DFT results

[vdW-DF-cx] SiC (I4/mmm), neutral Si on the C site, under +2% of biaxial strain in the (001) plane, 32-atom cell: density of states within about 0.4 eV of the Fermi level = 0.150 states/eV per atom
[BLYP] Y2HfSiO7 (Cm), neutral Hf interstitial, 33-atom cell: calculated widest gap near the Fermi level = 3.859 eV, calculated gap between filled and empty levels = 0.781 eV
[MACE-MPA-0+D3(BJ) (machine-learned potential)] Al2GaN3 (I4/mmm), O substitutional on N (next to 2 Al and 4 Ga), 1 in 15: substitution energy = -2.3 eV
[PET-OMat-S (machine-learned potential)] Cr2In (I4/mmm): volume = 15 Å³ per atom
[r²SCAN] wurtzite LiBr (P63mc) (remark: doubtful): lattice constant a = 4.146 Å
[PBEsol] ScAlO3 (R3c), (11-20) surface, 10.1 Å film: electron affinity = 2.8 eV
[LDA (VWN)] hcp Co (P63/mmc) (remark: doubtful): mean Fermi velocity = 3.411 10⁵ m/s
[r²SCAN] BiSbTe3, two-dimensional (2D) nanosheet (remark: doubtful: it includes the strain energy of another functional's geometry): energy of formation = -0.2 eV per atom
[LDA] Sn2SiGeO8 (Immm): mean distance from Si to its 6 nearest neighbours = 1.820 Å
[HSE06] InGaAlAs3 (P3m1), (11-20) surface, 6.3 Å film: ionization potential = 5.5 eV
[r²SCAN] wurtzite MgSe (P63mc): calculated band gap = 3.4 eV [experiment: MgSe (zincblende, F-43m): band gap 4.0 eV]
[PBE] rutile TiO2, Hf substitutional on Ti, 1 in 8: lattice constant a = 4.676 Å, lattice constant c = 3.001 Å, mean distance from the doped site to its 6 nearest neighbours = 2.075 Å, change in volume per atom = 2.566 %
[LDA] CaCuP (P63/mmc), S substitutional on P, 1 in 8 (remark: doubtful): density of states within about 0.4 eV of the Fermi level = 0.241 states/eV per atom
[SevenNet-l3i5 (machine-learned potential)] cinnabar HgTe, neutral Hg self-interstitial, under +2.25% of biaxial strain in the (0001) plane, 24-atom cell, Te-rich: defect formation energy = 1.0 eV
[PBEsol] α-PbO2-type GeO2, Al substitutional on Ge, 1 in 8: calculated widest gap near the Fermi level = 2.193 eV, calculated gap between filled and empty levels = 0.000 eV [experiment: undoped GeO2 (rutile, P42/mnm): band gap 4.68 eV]
[PBE] monoclinic AlGaO3: bulk modulus = 169 GPa
[PBEsol] ZrWAl6 (C2/m), Sn substituting for Al (next to 8 Al, 2 W and 2 Zr), under +1% of biaxial strain in the (001) plane ({101} on the underlying tetragonal axes), 8.33% Sn: density of states within about 0.4 eV of the Fermi level = 0.281 states/eV per atom
[HSE06@PBE] Al2InGaO6 (P-3m1), (10-10) surface, 5.4 Å film: electron affinity = 4.0 eV
[PBE] IrCo3GeSi3 (R3): lattice constant a = 6.453 Å, lattice constant c = 8.007 Å
[MACE-MPA-0 (machine-learned potential)] B2NP (P3m1), (11-20) surface, 8.7 Å film: surface energy = 0.3 J/m²
[r2SCAN+rVV10] Ta3Ge2Si4 (C2): density of states within about 0.2 eV of the Fermi level = 0.352 states/eV per atom
[PET-OMAD-S (machine-learned potential)] Cd3Zn2S3Se2 (R3m): elastic constant C44 = 17.29 GPa, Poisson's ratio (Hill average) = 0.348, longitudinal speed of sound in a polycrystal = 4.178 km/s, transverse speed of sound in a polycrystal = 2.019 km/s, elastic Debye temperature = 235.0 K
[PBEsol] Ta3NbSe16I2 (F222): calculated band gap = 0.2 eV
[HSE06] Cu2O (R-3m): calculated widest gap near the Fermi level = 2.586 eV, calculated gap between filled and empty levels = 2.586 eV [experiment: Cu2O (cuprite, Pn-3m): band gap 2.17 eV]
[LDA] Mo3SeS5 (Cm), two-dimensional (2D) nanosheet, 1 layer: cleavage energy = 0.3 J/m²
[PBEsol] MnFeNi2 (I-4m2) (remark: doubtful: it includes the strain energy of another functional's geometry): energy of formation = 0.1 eV per atom
[PBEsol+D3] MgGeN2 (P3m1), (11-20) surface, 8.0 Å film: electron affinity = 4.0 eV
[HSE06@PBE] Zr2IrAuSn2 (R3m), (11-20) surface, 4.5 Å film (remark: doubtful: the step to a band edge, which was taken from another method's bands, may not hold here): electron affinity = 3.6 eV
[PBE] AlB3N4 (P-43m): energy of formation = -1.0 eV per atom
[LDA] PtSeTe (P3m1), (11-20) surface, 11.8 Å film: density of states within about 0.2 eV of the Fermi level = 0.420 states/eV per atom
[WC] WVN2 (P-3m1), (10-10) surface, 9.7 Å film: density of states within about 0.2 eV of the Fermi level = 0.489 states/eV per atom
[PBEsol] TiGeSi (C2/c): density of states within about 0.2 eV of the Fermi level = 0.355 states/eV per atom